crystal; space group; system; theory; remark; result
Cs2Pb2Cl3I2Br; Pmmm; -; DFT-PBEsol; doubtful: the cell and its end members may not have kept one structure; formation energy referenced to the Pmmm phases of Cs₂Pb₂Cl₃Br₃ and Cs₂Pb₂Cl₃I₃ 4.773 meV/atom
monoclinic VTa₃Se₈; C2/m; -; PBE+D3(BJ); -; "cell length a 12.76 Å; unit-cell parameter b 3.407 Å; c-axis length 11.75 Å; D_calc 8.059 g/cm^3; mean nearest-neighbour (NN) spacing 2.534 Å; angle β between the conventional lattice vectors a and c 98.86 deg"
triclinic silica; P1; B(Si) center (site 3 of 4), sublattice concentration 1/8; revPBE; doubtful: it includes the strain energy of another functional's geometry; substitution energy 3.1 eV
monoclinic NiPt₃Fe₂; P2/m; -; EAM (force field); -; compression modulus 212 GPa
orthorhombic LaLuTe₆; Amm2; ultrathin sheet, 1L; PBE+D3(BJ); -; cleaving energy 0.4 J/m2
rhombohedral BiSbSe₃; R3m; ultrathin sheet, 2-layer-thick film; DFT (r2SCAN); doubtful: it includes the strain energy of another functional's geometry; cleaving energy 0.0 J/m2
beta-antimony tetroxide; -; (100) facet, 8.7 Å thick; DFT-PBE; -; vacuum work function 6.8 eV
tetragonal Al₃As₂Sb; I4̄m2; V(As)⁰ center, supercell size: 30 atoms, reference: pure elements; DFT-PBEsol; -; energy of formation 3.8 eV
rhombohedral InBP₂; R3m; Hg(In) center, sublattice concentration 1/7; DFT-PBEsol; -; substitution energy 0.3 eV
hexagonal Cd₃Th; P6₃/mmc; (0001) facet, 4.9 Å thick; DFT-PBEsol; -; calculated energy gap 0.0 eV
tetragonal Al₄CuRu; I422; Ru(Cu)⁰ center, supercell size: 24 atoms, reference: pure elements; vdW-DF-cx; doubtful: it includes the strain energy of another functional's geometry; energy of formation 0.0 eV
monoclinic ordered ZnGe₀.₅Si₀.₅N₂; Pc; -; DFT-PBE; -; "cell length a 5.161 Å; unit-cell parameter b 5.395 Å; c-axis length 8.212 Å; D_calc 5.359 g/cm^3; mean nearest-neighbour (NN) spacing 1.846 Å; angle β between the conventional lattice vectors a and c 128.8 deg"
Hf2Ga; I4/mcm; neutral Ga-on-Hf antisite, 24-atom cell; DFT-PBE; -; "mean outward relaxation of the nearest neighbours around the defect 0.023 Å; maximum displacement of a host atom from its unrelaxed position 0.067 Å"
CoPtGeSi; Pmn21; -; PW91; -; calculated energy gap 0.0 eV
orthorhombic ordered Hf₀.₁₂₅Zr₀.₁₂₅Ti₀.₇₅O₂; Pmmm; -; LDA+U; -; directional harmonic mean hole mass ⟨1/mh*⟩⁻¹ 1.938 m_e
monoclinic Cs₂TeSe₄; C2/m; -; DFT-PBEsol; -; E_f -0.6 eV per atom
monoclinic ordered Mg₀.₅Cd₀.₅CuO₂; Pm; -; DFT-PBEsol; -; atomic volume 12 Å³/atom
LaNi2P2; I4/mmm; -; DFT-PBEsol; -; density of electronic states g(E) within roughly 0.4 eV on either side of the Fermi level 0.467 states/eV per atom
monoclinic ordered Cs₀.₅Rb₀.₅; P2₁/m; -; DFT-PBEsol; -; minimum interatomic distance 4.957 Å
A15 IrCr₃; -; Au(Ir) center, 25% Au doping; DFT-PBE; doubtful; density of electronic states g(E) within roughly 0.4 eV on either side of the Fermi level 1.365 states/eV per atom
tetragonal Al₄PbBaTe₈; P422; V(Al)⁰ center (site 2 of 2), periodic cell with 28 atoms; DFT-PBE; -; "mean outward relaxation of the nearest neighbours around the defect -0.248 Å; maximum displacement of a host atom from its unrelaxed position 0.705 Å"
titanium carbide; -; thin film exposing the (001) face, thickness ≈ 9 Å; DFT (r2SCAN); -; vacuum work function 4.5 eV
tetragonal Cu₂ThSi₂; I4/mmm; (100) facet, 4.1 Å thick; DFT (LDA); doubtful: it includes the strain energy of another functional's geometry; γ_surf 1.9 J/m2
monoclinic ordered Si₀.₂₅Ge₀.₇₅O₂; C2; -; hybrid DFT (HSE06); -; calculated energy gap 5.7 eV